First-principles data

Formula	Space group	Case	Theory	Work function [eV]
NiTh4N4(110) surface	#129	NM calculation	DFT (r2SCAN)	1.98
Sc3RhC4(112) surface	#71	-	DFT (r2SCAN)	3.53
VCo3Pd2	P-62m	(10-13) surface	DFT (r2SCAN)	4.31
rutile NiO2(210) surface	-	-	DFT (r2SCAN)	6.84